First-principles data

Calculations on monoclinic Sr3Hf2ZrAs6 (C2/m, monoclinic) with DFT (r2SCAN) yield an interband ε2 (0.5 eV) of 1.1, an interband ε2 (0.75 eV) of 0.34, an interband ε2 (1 eV) of 6.1, an interband ε2 (1.25 eV) of 20, an interband ε2 (1.5 eV) of 20 and an interband ε2 (2 eV) of 14. Calculations on orthorhombic ScIrZn2 (Pmmn, orthorhombic) with DFT (r2SCAN) yield an interband ε2 (0.5 eV) of 43, an interband ε2 (0.75 eV) of 37, an interband ε2 (1 eV) of 24, an interband ε2 (1.25 eV) of 10, an interband ε2 (1.5 eV) of 8.2 and an interband ε2 (2 eV) of 19. With DFT (r2SCAN), we obtain for rhombohedral Sc2PO (R-3m, rhombohedral) an interband ε2 (0.5 eV) of 6.8, an interband ε2 (0.75 eV) of 17, an interband ε2 (1 eV) of 11, an interband ε2 (1.25 eV) of 5.1, an interband ε2 (1.5 eV) of 6.1 and an interband ε2 (2 eV) of 7.6. Calculations on trigonal RhCu3Al6 (P3m1, trigonal) with DFT (r2SCAN) yield an interband ε2 (0.5 eV) of 16, an interband ε2 (0.75 eV) of 21, an interband ε2 (1 eV) of 31, an interband ε2 (1.25 eV) of 21, an interband ε2 (1.5 eV) of 15 and an interband ε2 (2 eV) of 22. Calculations on hexagonal EuCdSn (P63mc, hexagonal) with DFT (r2SCAN) yield an interband ε2 (3 eV) of 14 and an interband ε2 (5 eV) of 5.6. With DFT (r2SCAN), we obtain for cubic ErGa3 (Pm-3m, cubic) an interband ε2 (0.5 eV) of 61, an interband ε2 (0.75 eV) of 25, an interband ε2 (1 eV) of 17, an interband ε2 (1.25 eV) of 31, an interband ε2 (1.5 eV) of 43 and an interband ε2 (2 eV) of 33. Calculations on Mg2Co5B4 (Fmmm) with DFT (r2SCAN) yield an interband ε2 (3 eV) of 13 and an interband ε2 (5 eV) of 9.3. Calculations on tetragonal SrIr2GaSi (P4/nmm, tetragonal) with DFT (r2SCAN) yield an interband ε2 (3 eV) of 13 and an interband ε2 (5 eV) of 4.7. With DFT (r2SCAN), we obtain for ZrMnCo2Ir2Al2 (P-4m2) an interband ε2 (0.5 eV) of 18, an interband ε2 (0.75 eV) of 17, an interband ε2 (1 eV) of 18, an interband ε2 (1.25 eV) of 20, an interband ε2 (1.5 eV) of 19 and an interband ε2 (2 eV) of 21. With DFT (r2SCAN), we obtain for tetragonal Ca6AuIn2 (P42/mnm, tetragonal) an interband ε2 (3 eV) of 3.3 and an interband ε2 (5 eV) of 4.2. With r2SCAN+rVV10, we obtain for Y4BiS2 (Cmcm) an interband ε2 (0.5 eV) of 49, an interband ε2 (0.75 eV) of 48, an interband ε2 (1 eV) of 29, an interband ε2 (1.25 eV) of 18, an interband ε2 (1.5 eV) of 14 and an interband ε2 (2 eV) of 11. Calculations on tetragonal Mg3Pd2Ga (P4/mmm, tetragonal) with DFT (r2SCAN) yield an interband ε2 (3 eV) of 7.9 and an interband ε2 (5 eV) of 3.6.